First-principles data

At the DFT (PBEsol) level, the bismuth indium sulfide BiIn3S6 (P2_1/m, no. 11) shows a volume of 23.0 Å³/atom.